First-principles data

Nb2CP MAX phase, V_Nb⁰ center, periodic cell with 32 atoms by r2SCAN => density of states within about 0.4 eV of the Fermi level 0.273 states/eV per atom
TiNbZn4 (F-43m), B_i⁰ center, periodic cell with 24 atoms by PBEsol => density of states within about 0.4 eV of the Fermi level 0.743 states/eV per atom
MoPtPdNi (P4mm), V_Mo⁰ center, periodic cell with 32 atoms by HSE06 => density of states within about 0.4 eV of the Fermi level 0.587 states/eV per atom
Sc3SiSe2 (C2/c), H_i⁰ center, periodic cell with 36 atoms by r2SCAN => density of states within about 0.4 eV of the Fermi level 0.323 states/eV per atom
TaCoSi (Pnma) by MS0 => density of states within about 0.4 eV of the Fermi level 0.363 states/eV per atom
Mg3Pt12Ge (P4/mmm) by HSE06 => density of states within about 0.4 eV of the Fermi level 0.559 states/eV per atom
Ba2Fe2OS2F2 (I4/mmm), V_S⁰ center, periodic cell with 36 atoms by HSE06 (remark: doubtful: the run may have ended in a false, metastable or unconverged electronic or spin state) => density of states within about 0.4 eV of the Fermi level 0.064 states/eV per atom, spin polarisation near the Fermi level -100 %
Ti2VCN2 (I4/mmm) by OFR2 => density of states within about 0.4 eV of the Fermi level 0.426 states/eV per atom
ω-tungsten diboride, Pd_W center, Pd doping level: 25% by r²SCAN+SOC => density of states within about 0.4 eV of the Fermi level 0.231 states/eV per atom
EuCuAuGe2 (F222) by PBEsol => density of states within about 0.4 eV of the Fermi level 1.585 states/eV per atom, spin polarisation near the Fermi level 81.01 %, largest spin moment on one atom 6.474 μB, energy of mixing from EuCu2Ge2 and EuAu2Ge2 in the I4/mmm structure 7.640 meV/atom
NbIr3 (Pm-3m), Cd substituting for Ir, 1 in 24 by PBEsol => density of states within about 0.4 eV of the Fermi level 0.453 states/eV per atom
NbPd9Ag2 (P4/mmm), Au_Pd center (site 1 of 4), sublattice concentration 1/18 by optB86b-vdW => density of states within about 0.4 eV of the Fermi level 0.839 states/eV per atom